Relaxed structures from a DFT study of these cases:
- HfCl4 adsorbed on a full inhibitor layer of aniline (bound by aniline + OH* → C6H6N* + H2O; 4.6 per nm²) on hydroxylated monoclinic HfO2(-111), with 2.3 terminal OH and 2.3 bridging OH per nm²
- the reaction [C6H6N]* + HfCl4 → Cl* + [C6H6N]HfCl3 at a full inhibitor layer of aniline (bound by aniline + OH* → C6H6N* + H2O; 4.6 per nm²) on hydroxylated monoclinic HfO2(-111), with 2.3 terminal OH and 2.3 bridging OH per nm²
- HfCl4 adsorbed on a full inhibitor layer of aniline (bound by aniline + OH* → C6H6N* + H2O; 4.6 per nm²), less one molecule per cell, on hydroxylated monoclinic HfO2(-111), with 2.3 terminal OH and 2.3 bridging OH per nm²
- the reaction [C6H6N]* + HfCl4 → Cl* + [C6H6N]HfCl3 at a full inhibitor layer of aniline (bound by aniline + OH* → C6H6N* + H2O; 4.6 per nm²), less one molecule per cell, on hydroxylated monoclinic HfO2(-111), with 2.3 terminal OH and 2.3 bridging OH per nm²
- the reaction O-H* + HfCl4 → O-HfCl3* + HCl at a full inhibitor layer of aniline (bound by aniline + OH* → C6H6N* + H2O; 4.6 per nm²), less one molecule per cell, on hydroxylated monoclinic HfO2(-111), with 2.3 terminal OH and 2.3 bridging OH per nm²

They can include metastable forms and reference structures, such as a clean host or a free molecule. Learned potentials proposed many of the starting structures, and made any amorphous part.

A slab (C30H37Hf36N5O73), relaxed in r2SCAN+rVV10 with the first 45 atoms held:
181
Lattice="11.8704 0 0 -4.9449 11.0328 0 0 0 30" pbc="T T F"
H 5.751 0.775 6.004
H 0.148 4.439 6
H 6.411 8.122 6.001
O 6.536 0.742 6.556
O 0.933 4.409 6.553
O 7.196 8.091 6.554
H 7.313 2.317 6.789
H 1.708 5.995 6.787
H -3.897 9.674 6.787
O 7.827 3.063 7.194
O 2.221 6.74 7.193
O -3.384 10.418 7.194
O 10.59 0.437 7.717
O 4.985 4.115 7.717
O -0.62 7.793 7.717
O 4.18 0.523 7.891
O -1.425 4.201 7.891
O 4.84 7.878 7.891
O 1.743 1.992 8.309
Hf 9.5 2.307 8.263
O 8.008 5.67 8.308
Hf 3.895 5.984 8.263
O 2.403 9.348 8.307
Hf -1.71 9.662 8.263
Hf 6.26 0.164 8.485
O 8.253 0.694 8.528
Hf 3.756 2.563 8.468
Hf 0.655 3.841 8.484
O 2.648 4.372 8.528
Hf -1.849 6.241 8.467
Hf 6.92 7.519 8.484
O -2.957 8.05 8.527
Hf 4.416 9.918 8.467
Hf 0.508 0.409 8.787
Hf 6.774 4.087 8.787
Hf 1.168 7.764 8.787
O 5.817 2.115 9.188
O 0.213 5.793 9.187
O 6.478 9.47 9.187
O -0.555 2.245 9.378
O 5.71 5.923 9.378
O 0.105 9.6 9.378
O 8.502 3.201 9.729
O 2.897 6.879 9.728
O -2.708 10.556 9.728
O 3.708 2.788 10.432
O -1.899 6.47 10.435
O 4.365 10.144 10.437
O 6.623 0.151 10.791
O 1.015 3.833 10.782
O 7.28 7.506 10.789
O 0.201 0.299 10.944
O 6.471 3.981 10.944
O 0.864 7.66 10.944
Hf 5.495 1.978 11.294
Hf -0.113 5.657 11.294
Hf 6.148 9.335 11.299
Hf -0.267 2.287 11.54
Hf 6.004 5.966 11.548
O 4.222 0.411 11.576
O -1.389 4.091 11.564
O 4.879 7.767 11.582
Hf 0.397 9.643 11.555
O 9.637 1.675 11.713
Hf 8.514 3.495 11.746
O 4.035 5.361 11.713
Hf 2.904 7.176 11.749
O -1.571 9.032 11.717
Hf -2.696 10.849 11.742
Hf 8.363 0.115 12.008
Hf 2.759 3.804 11.988
Hf -2.847 7.469 12.002
O 1.775 1.803 12.328
O 8.041 5.475 12.346
O 2.432 9.156 12.35
O 7.238 1.953 12.508
O 1.629 5.633 12.501
O -3.971 9.302 12.499
O 4.532 2.953 12.855
O -1.076 6.624 12.87
O 5.176 10.289 12.877
O -0.242 2.651 13.558
O 6.048 6.329 13.576
O 0.435 9.993 13.589
O 8.838 3.54 13.904
O 3.207 7.217 13.908
O -2.369 10.899 13.889
O 8.033 0.001 14.13
O 2.428 3.681 14.093
O -3.187 7.349 14.125
Hf 1.494 1.7 14.45
Hf 7.758 5.367 14.491
Hf 2.148 9.04 14.496
O 0.237 0.136 14.769
Hf 7.627 1.981 14.801
Hf 4.495 3.212 14.818
Hf 2.021 5.639 14.815
Hf -1.103 6.881 14.838
Hf -3.569 9.345 14.775
Hf 5.167 10.574 14.848
O 5.654 1.401 14.856
O 6.505 3.814 14.883
O 0.048 5.077 14.88
O 0.905 7.481 14.918
O 6.322 8.768 14.897
Hf -1.246 3.484 15.05
Hf 5.012 7.185 15.03
Hf -0.595 10.859 15.052
O 4.097 5.236 15.342
O -1.507 8.901 15.336
O 9.702 1.57 15.369
O 3.249 1.665 15.533
O -2.344 5.317 15.554
O 3.927 9.005 15.56
O 0.41 2.617 16.106
N 6.663 6.406 16.293
N 1.078 10.075 16.289
H 1.685 10.888 16.446
H 7.244 7.232 16.471
H 0.929 3.234 16.644
N 7.55 1.842 16.927
N 1.945 5.398 16.933
N -3.62 9.389 16.9
H 11.548 0.463 16.955
H 5.35 3.339 16.97
H -0.119 7.065 17.04
H 8.419 1.48 17.301
H 2.807 5.04 17.332
H -2.853 8.871 17.319
C 6.418 5.822 17.58
C 0.923 9.467 17.578
C 5.369 2.557 17.728
H 8.321 4.854 17.728
C -0.194 6.231 17.736
H 2.95 8.781 17.701
C 6.388 10.738 17.7
H 4.458 6.712 17.775
C 7.257 9.637 17.835
H -1.111 10.137 17.821
C 6.569 1.852 17.901
C 0.924 5.389 17.867
C 7.386 5.064 18.233
C 5.216 6.086 18.244
C 1.997 8.841 18.213
C -0.283 9.591 18.269
H 3.42 3.015 18.451
H -2.088 6.853 18.503
H 9.754 0.855 18.564
C 4.336 2.471 18.645
C -1.25 6.176 18.631
C 5.405 10.986 18.653
C 0.944 4.533 18.986
C 7.09 8.816 18.964
C 6.72 1.153 19.114
H 1.805 3.894 19.145
H 7.745 7.96 19.097
H 7.64 0.606 19.293
C 7.16 4.594 19.523
C 4.987 5.61 19.527
C 1.86 8.353 19.508
C -0.42 9.097 19.557
C -1.231 5.297 19.705
C 5.228 10.145 19.743
C 4.483 1.735 19.812
C -0.111 4.49 19.884
C 6.09 9.062 19.892
H 7.917 3.988 20.007
H 4.045 5.825 20.019
H 2.712 7.886 19.99
C 5.704 1.11 20.053
H -1.363 9.221 20.08
C 5.967 4.867 20.177
C 0.652 8.472 20.184
H -2.054 5.27 20.407
H 3.673 1.668 20.529
H 4.454 10.339 20.476
H -0.059 3.814 20.73
H 5.984 8.394 20.74
H 5.853 0.546 20.966
H 5.789 4.482 21.173
H 0.545 8.082 21.189

A slab (C30Cl4H37Hf37N5O73), relaxed in r2SCAN+rVV10 with the first 45 atoms held:
186
Lattice="11.8704 0 0 -4.9449 11.0328 0 0 0 30" pbc="T T F"
H 5.751 0.775 6.004
H 0.148 4.439 6
H 6.411 8.122 6.001
O 6.536 0.742 6.556
O 0.933 4.409 6.553
O 7.196 8.091 6.554
H 7.313 2.317 6.789
H 1.708 5.995 6.787
H -3.897 9.674 6.787
O 7.827 3.063 7.194
O 2.221 6.74 7.193
O -3.384 10.418 7.194
O 10.59 0.437 7.717
O 4.985 4.115 7.717
O -0.62 7.793 7.717
O 4.18 0.523 7.891
O -1.425 4.201 7.891
O 4.84 7.878 7.891
O 1.743 1.992 8.309
Hf 9.5 2.307 8.263
O 8.008 5.67 8.308
Hf 3.895 5.984 8.263
O 2.403 9.348 8.307
Hf -1.71 9.662 8.263
Hf 6.26 0.164 8.485
O 8.253 0.694 8.528
Hf 3.756 2.563 8.468
Hf 0.655 3.841 8.484
O 2.648 4.372 8.528
Hf -1.849 6.241 8.467
Hf 6.92 7.519 8.484
O -2.957 8.05 8.527
Hf 4.416 9.918 8.467
Hf 0.508 0.409 8.787
Hf 6.774 4.087 8.787
Hf 1.168 7.764 8.787
O 5.817 2.115 9.188
O 0.213 5.793 9.187
O 6.478 9.47 9.187
O -0.555 2.245 9.378
O 5.71 5.923 9.378
O 0.105 9.6 9.378
O 8.502 3.201 9.729
O 2.897 6.879 9.728
O -2.708 10.556 9.728
O 3.706 2.766 10.429
O -1.902 6.458 10.434
O 4.355 10.127 10.435
O 6.613 0.151 10.797
O 1.011 3.839 10.779
O 7.279 7.504 10.795
O 0.191 0.29 10.931
O 6.47 3.973 10.945
O 0.866 7.666 10.945
Hf 5.493 1.981 11.308
Hf -0.113 5.653 11.286
Hf 6.15 9.338 11.29
Hf -0.276 2.283 11.51
Hf 6.007 5.953 11.546
O 4.226 0.403 11.605
O -1.386 4.088 11.592
O 4.885 7.771 11.615
Hf 0.393 9.645 11.591
O 9.625 1.673 11.68
O 4.029 5.368 11.693
Hf 2.902 7.19 11.744
O -1.573 9.027 11.713
Hf -2.683 10.838 11.741
Hf 8.511 3.475 11.767
Hf 8.344 0.126 12.006
Hf 2.776 3.804 11.968
Hf -2.851 7.463 11.998
O 1.753 1.79 12.285
O 8.058 5.449 12.349
O 2.423 9.171 12.354
O 7.225 1.945 12.531
O 1.622 5.646 12.504
O -3.96 9.316 12.506
O 5.191 10.343 12.839
O 4.541 2.949 12.865
O -1.056 6.65 12.852
O -0.283 2.576 13.55
O 6.036 6.252 13.561
O 0.402 9.939 13.656
O 3.151 7.217 13.891
O 8.846 3.477 13.97
O 2.409 3.699 14.017
O -2.351 10.937 13.954
O 8.023 0.005 14.132
O -3.201 7.312 14.091
Hf 1.423 1.679 14.386
Hf 7.768 5.338 14.507
Hf 2.117 9.014 14.506
O 0.03 5.035 14.811
Hf 1.985 5.599 14.764
Hf -1.11 6.861 14.803
O 6.299 8.738 14.76
Hf -3.592 9.294 14.798
Hf 5.166 10.549 14.791
O 0.254 0.067 14.917
Hf 7.57 1.929 14.907
Hf 4.512 3.311 14.858
O 6.514 3.778 14.904
O 5.576 1.381 14.99
Hf 5.004 7.179 14.981
O 0.908 7.411 15.043
Hf -1.202 3.416 15.089
Hf -0.635 10.813 15.197
O 4.035 5.304 15.286
O -1.527 8.846 15.294
O 9.797 1.514 15.399
O 3.935 9.002 15.52
O 3.093 1.894 15.58
O -2.324 5.316 15.566
O 0.589 2.601 16.078
N 6.647 6.38 16.212
N 1.126 9.953 16.315
H 7.252 7.218 16.353
H 1.725 10.771 16.481
N -3.726 8.767 16.857
N 7.754 1.666 16.994
H 8.769 1.651 16.972
N 2.002 4.876 16.986
H -0.734 5.051 16.965
H -2.791 8.485 17.125
H 5.682 9.867 17.123
H 2.916 5.196 17.31
Hf 2.211 2.58 17.39
Cl 3.045 0.046 17.517
Cl 4.606 3.325 17.461
C 6.367 5.949 17.549
H -0.86 8.585 17.533
C 1.182 9.222 17.544
H 7.987 4.563 17.683
H 11.193 1.3 17.759
H 4.668 7.276 17.753
H 3.248 9.668 17.84
C -0.295 4.98 17.946
C 7.44 9.005 18.023
H 5.398 0.875 18.118
C 1.1 5 18.09
C 0.06 8.607 18.099
C 6.178 9.607 18.054
C 7.174 5.039 18.221
C 5.29 6.518 18.235
C 2.368 9.221 18.282
C 7.432 1.525 18.351
Cl 0.111 1.585 18.747
C 6.191 1.085 18.816
H -2.208 4.948 18.896
H 9.391 2.152 18.982
C -1.137 4.944 19.046
H 4.581 10.396 19.242
C 8.433 1.762 19.309
H -2.9 8.16 19.269
C -3.871 8.645 19.265
C 5.529 9.874 19.251
C 1.604 5.058 19.395
C 0.094 8.124 19.399
H 2.675 5.105 19.54
C 6.923 4.721 19.551
C 5.036 6.201 19.56
C 2.401 8.729 19.578
Cl 2.746 2.301 19.791
H -0.799 7.689 19.828
H 7.551 4 20.057
H 4.213 6.681 20.074
H 3.32 8.792 20.148
C 5.966 0.884 20.17
C 5.857 5.299 20.225
C 1.254 8.203 20.155
C -0.611 4.92 20.334
H 4.989 0.538 20.486
C 0.762 4.999 20.497
C 7.348 8.896 20.456
C 6.103 9.523 20.463
C 8.216 1.542 20.66
C 6.973 1.102 21.104
H -1.27 4.866 21.193
H 1.266 7.848 21.178
H 5.666 5.043 21.26
H 9.02 1.728 21.364
H 7.816 8.605 21.389
H 5.596 9.745 21.394
H 1.199 5.001 21.489
H 6.792 0.93 22.158

A slab (C30Cl3H36Hf37N5O73), relaxed in r2SCAN+rVV10 with the first 45 atoms held:
184
Lattice="11.8704 0 0 -4.9449 11.0328 0 0 0 30" pbc="T T F"
H 5.751 0.775 6.004
H 0.148 4.439 6
H 6.411 8.122 6.001
O 6.536 0.742 6.556
O 0.933 4.409 6.553
O 7.196 8.091 6.554
H 7.313 2.317 6.789
H 1.708 5.995 6.787
H -3.897 9.674 6.787
O 7.827 3.063 7.194
O 2.221 6.74 7.193
O -3.384 10.418 7.194
O 10.59 0.437 7.717
O 4.985 4.115 7.717
O -0.62 7.793 7.717
O 4.18 0.523 7.891
O -1.425 4.201 7.891
O 4.84 7.878 7.891
O 1.743 1.992 8.309
Hf 9.5 2.307 8.263
O 8.008 5.67 8.308
Hf 3.895 5.984 8.263
O 2.403 9.348 8.307
Hf -1.71 9.662 8.263
Hf 6.26 0.164 8.485
O 8.253 0.694 8.528
Hf 3.756 2.563 8.468
Hf 0.655 3.841 8.484
O 2.648 4.372 8.528
Hf -1.849 6.241 8.467
Hf 6.92 7.519 8.484
O -2.957 8.05 8.527
Hf 4.416 9.918 8.467
Hf 0.508 0.409 8.787
Hf 6.774 4.087 8.787
Hf 1.168 7.764 8.787
O 5.817 2.115 9.188
O 0.213 5.793 9.187
O 6.478 9.47 9.187
O -0.555 2.245 9.378
O 5.71 5.923 9.378
O 0.105 9.6 9.378
O 8.502 3.201 9.729
O 2.897 6.879 9.728
O -2.708 10.556 9.728
O 3.715 2.776 10.434
O -1.899 6.464 10.432
O 4.354 10.132 10.434
O 6.616 0.157 10.801
O 1.014 3.842 10.776
O 7.278 7.501 10.791
O 0.188 0.29 10.931
O 6.47 3.972 10.947
O 0.865 7.665 10.946
Hf 5.495 1.982 11.313
Hf -0.112 5.655 11.284
Hf 6.147 9.336 11.289
Hf -0.28 2.287 11.502
O 4.226 0.406 11.594
O -1.393 4.091 11.567
Hf 6.008 5.956 11.551
O 4.884 7.767 11.605
Hf 0.395 9.649 11.599
O 9.624 1.675 11.691
O 4.03 5.364 11.696
Hf 2.903 7.189 11.745
O -1.568 9.025 11.718
Hf -2.679 10.833 11.736
Hf 8.508 3.482 11.763
Hf 8.345 0.123 12.013
Hf 2.777 3.806 11.972
Hf -2.851 7.458 11.994
O 1.76 1.79 12.266
O 8.054 5.457 12.347
O 2.422 9.167 12.351
O 7.225 1.95 12.544
O 1.622 5.644 12.504
O -3.958 9.309 12.491
O 5.174 10.316 12.841
O 4.546 2.947 12.893
O -1.058 6.638 12.854
O -0.26 2.631 13.526
O 6.037 6.258 13.571
O 0.412 9.968 13.66
O 3.166 7.212 13.889
O -2.336 10.937 13.937
O 8.834 3.509 13.958
O 2.412 3.697 14.024
O -3.193 7.314 14.092
O 3.065 11.028 14.136
Hf 1.426 1.674 14.344
Hf 7.768 5.35 14.518
Hf 2.123 9.019 14.505
O 0.248 0.079 14.823
O 0.033 5.042 14.835
Hf 1.987 5.603 14.757
Hf -1.106 6.866 14.806
O 6.308 8.739 14.775
Hf -3.585 9.305 14.768
Hf 5.162 10.538 14.797
Hf 7.593 1.939 14.898
Hf 4.514 3.294 14.882
O 6.513 3.788 14.947
Hf 5.007 7.183 15.001
O 0.909 7.419 15.022
O 5.587 1.401 15.052
Hf -1.218 3.427 15.068
Hf -0.634 10.821 15.223
O 9.796 1.52 15.28
O 4.051 5.294 15.303
O -1.511 8.859 15.287
O 3.934 8.99 15.528
O 3.075 1.858 15.566
O -2.316 5.319 15.578
O 0.543 2.571 16.065
N 6.685 6.413 16.226
N 1.153 9.961 16.317
H 7.27 7.26 16.357
H 1.747 10.783 16.473
N -3.672 8.94 16.838
H 8.905 1.663 16.938
N 1.997 4.897 16.931
N 7.893 1.721 16.985
H -0.73 5.025 17.134
H -2.748 8.639 17.122
H 6.08 10.582 17.131
H 2.943 5.15 17.213
Hf 2.086 2.568 17.329
H -0.778 8.48 17.493
Cl 3.256 0.129 17.629
Cl 4.451 3.321 17.65
C 6.377 6.004 17.564
C 1.221 9.24 17.55
H 7.968 4.582 17.747
H 4.73 7.405 17.731
H 3.247 9.836 17.908
C 7.459 9.165 17.984
C 6.319 9.975 18.006
C -0.206 4.912 18.073
C 1.198 4.944 18.102
C 0.132 8.546 18.074
H 5.57 0.995 18.161
C 5.307 6.617 18.224
C 7.15 5.079 18.258
C 2.387 9.32 18.317
C 7.6 1.653 18.351
C 6.36 1.249 18.848
H 9.609 2.205 18.92
Cl 0.974 1.733 19.24
H -2.023 4.794 19.192
C -0.94 4.807 19.244
H -3.111 7.97 19.205
C 7.872 8.595 19.203
C 5.604 10.171 19.178
H 4.743 10.826 19.177
C 8.623 1.914 19.28
C 1.827 4.916 19.36
H 2.909 4.971 19.409
C 0.175 8.039 19.365
C 5.022 6.323 19.548
C 6.865 4.786 19.587
C 2.428 8.811 19.605
H -0.698 7.541 19.769
H 4.205 6.834 20.042
H 7.465 4.055 20.113
C 1.314 8.182 20.146
C 6.141 1.134 20.212
C 5.805 5.404 20.235
H 3.33 8.939 20.192
C 7.169 8.807 20.373
C 6.015 9.588 20.366
C -0.3 4.74 20.477
C 1.084 4.819 20.527
H 5.166 0.808 20.558
C 8.41 1.776 20.644
C 7.16 1.395 21.123
H 1.331 7.805 21.161
H 9.23 1.965 21.329
H 5.595 5.171 21.273
H 7.517 8.354 21.294
H 5.462 9.766 21.281
H -0.88 4.647 21.387
H 1.599 4.787 21.48
H 6.988 1.289 22.187

A slab (C30H37Hf36N5O73), relaxed in r2SCAN+rVV10 with the first 45 atoms held:
181
Lattice="11.8704 0 0 -4.9449 11.0328 0 0 0 30" pbc="T T F"
H 5.751 0.775 6.004
H 0.148 4.439 6
H 6.411 8.122 6.001
O 6.536 0.742 6.556
O 0.933 4.409 6.553
O 7.196 8.091 6.554
H 7.313 2.317 6.789
H 1.708 5.995 6.787
H -3.897 9.674 6.787
O 7.827 3.063 7.194
O 2.221 6.74 7.193
O -3.384 10.418 7.194
O 10.59 0.437 7.717
O 4.985 4.115 7.717
O -0.62 7.793 7.717
O 4.18 0.523 7.891
O -1.425 4.201 7.891
O 4.84 7.878 7.891
O 1.743 1.992 8.309
Hf 9.5 2.307 8.263
O 8.008 5.67 8.308
Hf 3.895 5.984 8.263
O 2.403 9.348 8.307
Hf -1.71 9.662 8.263
Hf 6.26 0.164 8.485
O 8.253 0.694 8.528
Hf 3.756 2.563 8.468
Hf 0.655 3.841 8.484
O 2.648 4.372 8.528
Hf -1.849 6.241 8.467
Hf 6.92 7.519 8.484
O -2.957 8.05 8.527
Hf 4.416 9.918 8.467
Hf 0.508 0.409 8.787
Hf 6.774 4.087 8.787
Hf 1.168 7.764 8.787
O 5.817 2.115 9.188
O 0.213 5.793 9.187
O 6.478 9.47 9.187
O -0.555 2.245 9.378
O 5.71 5.923 9.378
O 0.105 9.6 9.378
O 8.502 3.201 9.729
O 2.897 6.879 9.728
O -2.708 10.556 9.728
O 3.708 2.783 10.431
O -1.9 6.469 10.435
O 4.364 10.145 10.437
O 6.624 0.153 10.79
O 1.011 3.832 10.779
O 7.28 7.505 10.789
O 0.2 0.299 10.943
O 6.472 3.979 10.942
O 0.863 7.662 10.942
Hf 5.501 1.976 11.29
Hf -0.116 5.656 11.293
Hf 6.146 9.337 11.299
Hf -0.268 2.285 11.543
Hf 6.005 5.963 11.546
O 4.222 0.413 11.577
O -1.389 4.089 11.573
O 4.88 7.766 11.582
Hf 0.397 9.644 11.554
O 9.637 1.674 11.716
O 4.033 5.362 11.709
Hf 2.904 7.179 11.747
O -1.571 9.033 11.719
Hf -2.696 10.851 11.742
Hf 8.512 3.489 11.752
Hf 8.361 0.116 12.017
Hf 2.755 3.805 11.978
Hf -2.848 7.468 12.003
O 1.772 1.804 12.327
O 8.045 5.469 12.349
O 2.428 9.16 12.349
O 7.235 1.952 12.515
O 1.627 5.634 12.491
O -3.968 9.304 12.497
O 4.54 2.964 12.846
O -1.074 6.627 12.868
O 5.173 10.286 12.877
O -0.244 2.648 13.566
O 6.053 6.321 13.571
O 0.435 9.998 13.589
O 8.828 3.531 13.921
O 3.201 7.22 13.898
O -2.365 10.908 13.894
O 8.031 0.001 14.138
O 2.425 3.68 14.077
O -3.186 7.345 14.123
Hf 1.493 1.703 14.459
Hf 7.757 5.362 14.499
Hf 2.145 9.039 14.497
O 0.237 0.131 14.759
Hf 7.618 1.972 14.846
Hf 4.5 3.234 14.792
Hf 2.019 5.64 14.797
Hf -1.102 6.881 14.833
Hf -3.567 9.344 14.769
O 5.651 1.401 14.867
O 6.504 3.807 14.926
O 0.046 5.077 14.879
O 0.901 7.48 14.922
O 6.33 8.76 14.89
Hf 5.166 10.567 14.853
Hf 5.012 7.185 15.019
Hf -1.246 3.483 15.055
Hf -0.593 10.853 15.054
O 4.104 5.239 15.296
O -1.5 8.903 15.326
O 9.698 1.567 15.384
O 3.254 1.686 15.54
O 3.927 8.996 15.547
O -2.344 5.321 15.559
O 0.393 2.59 16.108
N 6.649 6.393 16.288
N 1.077 10.064 16.297
H 7.243 7.203 16.489
H 1.688 10.872 16.467
H 0.865 3.113 16.77
H 11.3 0.193 16.892
N 2.004 5.405 16.904
N -3.583 9.378 16.896
N 7.568 1.802 16.985
H 4.923 2.274 16.998
H -0.133 6.97 17.148
H 8.52 1.656 17.302
H 2.868 5.005 17.254
H -2.774 8.922 17.305
C 6.372 5.785 17.558
C 0.92 9.439 17.58
C 6.223 10.432 17.626
H 4.373 6.596 17.681
H 2.91 8.65 17.654
H 8.31 4.903 17.781
C 1 5.287 17.842
C -0.149 6.095 17.797
C 7.276 9.517 17.825
H -1.079 10.187 17.869
C 5.336 2.01 17.957
C 6.708 1.751 18.072
C 7.347 5.07 18.249
C 5.136 5.995 18.173
C 1.969 8.746 18.183
H 9.274 0.119 18.296
C -0.271 9.597 18.293
C 5.146 10.473 18.501
C -1.18 5.929 18.707
H -2.041 6.586 18.657
H 3.407 2.056 18.864
C 1.078 4.338 18.882
C 4.465 1.878 19.027
H 1.975 3.731 18.963
C 7.237 8.736 18.995
H 8.047 8.038 19.186
C 7.164 1.397 19.358
C 4.873 5.5 19.442
H 8.224 1.233 19.519
C 7.095 4.604 19.534
C 1.825 8.225 19.464
C -0.414 9.075 19.571
C 5.097 9.661 19.624
C -1.106 4.96 19.702
C 0.042 4.176 19.789
H 3.902 5.67 19.894
H 2.656 7.696 19.915
C 6.173 8.813 19.878
H 7.864 4.052 20.059
C 5.86 4.81 20.135
H -1.342 9.23 20.11
C 0.636 8.384 20.163
C 4.931 1.493 20.276
H 4.246 9.699 20.291
C 6.295 1.264 20.428
H -1.91 4.845 20.416
H 0.132 3.43 20.571
H 6.172 8.18 20.758
H 4.251 1.373 21.11
H 5.664 4.422 21.126
H 0.526 7.971 21.159
H 6.691 0.973 21.395

A slab (C30Cl4H37Hf37N5O73), relaxed in r2SCAN+rVV10 with the first 45 atoms held:
186
Lattice="11.8704 0 0 -4.9449 11.0328 0 0 0 30" pbc="T T F"
H 5.751 0.775 6.004
H 0.148 4.439 6
H 6.411 8.122 6.001
O 6.536 0.742 6.556
O 0.933 4.409 6.553
O 7.196 8.091 6.554
H 7.313 2.317 6.789
H 1.708 5.995 6.787
H -3.897 9.674 6.787
O 7.827 3.063 7.194
O 2.221 6.74 7.193
O -3.384 10.418 7.194
O 10.59 0.437 7.717
O 4.985 4.115 7.717
O -0.62 7.793 7.717
O 4.18 0.523 7.891
O -1.425 4.201 7.891
O 4.84 7.878 7.891
O 1.743 1.992 8.309
Hf 9.5 2.307 8.263
O 8.008 5.67 8.308
Hf 3.895 5.984 8.263
O 2.403 9.348 8.307
Hf -1.71 9.662 8.263
Hf 6.26 0.164 8.485
O 8.253 0.694 8.528
Hf 3.756 2.563 8.468
Hf 0.655 3.841 8.484
O 2.648 4.372 8.528
Hf -1.849 6.241 8.467
Hf 6.92 7.519 8.484
O -2.957 8.05 8.527
Hf 4.416 9.918 8.467
Hf 0.508 0.409 8.787
Hf 6.774 4.087 8.787
Hf 1.168 7.764 8.787
O 5.817 2.115 9.188
O 0.213 5.793 9.187
O 6.478 9.47 9.187
O -0.555 2.245 9.378
O 5.71 5.923 9.378
O 0.105 9.6 9.378
O 8.502 3.201 9.729
O 2.897 6.879 9.728
O -2.708 10.556 9.728
O 3.707 2.766 10.434
O -1.903 6.447 10.432
O 4.355 10.132 10.431
O 6.614 0.153 10.792
O 1.007 3.832 10.788
O 7.277 7.509 10.789
O 0.193 0.3 10.934
O 6.466 3.971 10.943
O 0.859 7.655 10.939
Hf 5.496 1.979 11.306
Hf -0.113 5.648 11.284
Hf 6.149 9.342 11.285
Hf 6.006 5.957 11.536
O 4.233 0.402 11.609
Hf -0.283 2.288 11.564
O -1.389 4.085 11.615
O 4.883 7.769 11.608
Hf 0.397 9.638 11.579
O 9.623 1.678 11.697
O 4.027 5.361 11.686
Hf 2.901 7.18 11.741
O -1.569 9.025 11.706
Hf -2.679 10.837 11.727
Hf 8.504 3.479 11.766
Hf 8.34 0.125 12.005
Hf 2.769 3.806 11.97
Hf -2.853 7.466 11.987
O 1.773 1.781 12.287
O 8.048 5.459 12.335
O 2.422 9.155 12.331
O 7.225 1.948 12.534
O 1.616 5.639 12.51
O -3.956 9.334 12.486
O 5.18 10.334 12.827
O 4.549 2.96 12.875
O -1.052 6.634 12.851
O -0.236 2.59 13.614
O 6.031 6.252 13.554
O 0.399 9.912 13.644
O 3.161 7.197 13.887
O 8.806 3.529 13.969
O 2.387 3.689 14.02
O -2.334 10.947 13.96
O -3.208 7.349 14.056
O 3.03 10.989 14.107
Hf 1.463 1.667 14.362
Hf 7.738 5.367 14.496
Hf 2.134 8.994 14.487
O 6.31 8.742 14.734
Hf 4.555 3.295 14.849
Hf 1.99 5.58 14.78
Hf -1.095 6.884 14.795
Hf -3.593 9.309 14.779
Hf 5.154 10.547 14.775
O 0.254 0.091 14.904
Hf 7.59 1.878 14.941
O 5.58 1.359 14.994
O 6.544 3.759 14.985
O 0.038 5.016 14.955
Hf 5.008 7.193 14.978
O 0.92 7.393 15.018
Hf -1.349 3.511 15.124
O 9.728 1.491 15.208
Hf -0.597 10.772 15.189
O 4.085 5.279 15.254
O -1.519 8.848 15.303
O -2.353 5.416 15.504
O 3.945 8.989 15.507
O 3.114 1.949 15.598
O 0.659 2.453 16.248
N 6.639 6.437 16.224
H 7.234 7.285 16.335
N 1.147 9.903 16.299
H 1.773 10.709 16.458
H 0.011 1.957 16.783
N -3.693 8.85 16.841
N 7.754 1.385 17.009
H 8.766 1.471 17.049
N 2.212 4.879 16.961
H 3.197 5.11 17.085
H -2.778 8.5 17.101
H 5.926 10.315 17.134
Hf 2.38 2.596 17.475
Cl 10.129 3.289 17.518
H -0.358 5.495 17.536
C 1.214 9.174 17.532
Cl 3.106 0.101 17.555
Cl 4.734 3.253 17.609
H 8.194 4.74 17.591
C 6.463 5.997 17.577
H -0.871 8.704 17.636
H 3.322 9.495 17.747
H 5.353 0.693 17.945
H 4.724 7.239 17.917
C 7.482 9.106 18.008
C 6.298 9.848 18.044
C 1.603 5.016 18.241
C 7.377 5.139 18.175
C 0.077 8.662 18.152
C 2.43 9.105 18.219
C 5.42 6.517 18.346
C 7.356 1.278 18.356
C 0.242 5.265 18.404
C 6.066 0.896 18.72
H 9.292 1.746 19.19
H -2.982 8.038 19.227
C 7.974 8.624 19.235
C 5.62 10.066 19.234
H 4.703 10.639 19.229
Cl 1.113 1.798 19.308
H 3.455 4.688 19.31
C 8.269 1.477 19.408
C 2.382 4.792 19.398
C 7.256 4.8 19.516
C 0.133 8.217 19.465
C 2.486 8.632 19.522
C -0.34 5.193 19.657
H -1.41 5.346 19.747
C 5.309 6.192 19.692
C 5.679 0.752 20.041
H 7.966 4.11 19.955
H -0.778 7.891 19.952
H 3.435 8.643 20.044
C 1.33 8.209 20.164
H 4.662 0.442 20.258
C 6.223 5.325 20.281
H 4.51 6.628 20.279
C 7.311 8.859 20.423
C 6.116 9.575 20.432
C 7.889 1.327 20.735
C 1.795 4.763 20.655
C 0.425 4.925 20.786
C 6.587 0.976 21.07
H 1.362 7.876 21.194
H 6.134 5.068 21.33
H 7.721 8.47 21.348
H 5.585 9.761 21.358
H 8.63 1.486 21.512
H 2.416 4.586 21.525
H -0.045 4.868 21.761
H 6.293 0.856 22.106
